PBE0-D3(BJ)/SMD//B3LYP-D4 gives the reaction in which peracetic acid oxidizes the Ge–Si bond of the SiGe model cluster GeH(GeH$_{3}$)(SiH$_{3}$)–SiH$_{3}$ in water (one-step oxidation pathway at c$_{etchant}$ = 1 M, model with 3 additional explicit H₂O) (remark: this method missed its lab check; ωB97M-V's barriers for Ge and SiGe are far above those from measured etch rates) a ΔG‡(25 °C, largest rise from reactants or any earlier minimum) of 97.4 kJ mol⁻¹ and a log10(k$_{Eyring}$/s⁻¹) per bond at 25 °C with 1 mol/L etchant of -4.3.